[DD-PBE0 on r²SCAN+rVV10 geometries] periodic (100) heterostructure of rutile-structured TiO2 and HfO2, bilayer period of 5 + 1 cation planes, mechanically free, symmetry P2 (remark: not checked against measurements; the rutile cell can't hold a distortion that may lower it): calculated E_gap = 3.24 eV
[optB86b-vdW on r²SCAN geometries] ditantalum nitride (Ta2N) in P-31m, substitutional Ru on the N site (RuN), lowest-energy inequivalent site (remark: not checked against measurements): solution energy of Ru relative to bulk Ru and N2 = 7.43 eV